Computed values

RhPtSi2 in P2_1/m, monoclinic by r2SCAN -> bulk elastic modulus 205 GPa
ordered Ta0.5Nb0.5N in Imm2, orthorhombic, (013)-oriented surface by r2SCAN -> surface energy γ 3.06 J/m^2
Li6Be2O5 in P-1 by DD-RSH-CAM -> calculated Eg 9.40 eV
HfGe3O8 in P2/c by r2SCAN -> average volume per atom 10.4 Å^3/atom
AgVMoTeO8 in P-1, (10-1) surface by the study of adsorption in HSE06 (starting from r2SCAN's structures) -> energy of adsorption of H2O from the Heyd–Scuseria–Ernzerhof (HSE06) functional -0.58 eV, energy of adsorption of NH3 from the Heyd–Scuseria–Ernzerhof (HSE06) functional -0.93 eV, adsorption energy of H2O relative to that of NH3 at the HSE06 level 0.35 eV
CaNi2Ga in Pmma by r2SCAN -> bulk elastic modulus 73 GPa
ZnSnS2Cl2 in P-3m1, trigonal by HSE06 -> calculated Eg 2.46 eV
thallium uranate in I4/mmm, tetragonal by HSE06 -> calculated min. direct gap 3.36 eV, calculated SOC-corrected band gap 2.58 eV
In2Ge2S5 in P-3m1, trigonal by HSE06 -> calculated min. direct gap 1.19 eV
SeO2 in Pmc21 by r2SCAN -> bulk elastic modulus 24 GPa
Lu3Ni7B2 in P6_3/mmc, hexagonal by r2SCAN -> ΔEf -0.54 eV/atom
Ni6Cd2TlSn2 in P-3m1 by r2SCAN -> total magnetic moment per atom 0.00 μB per atom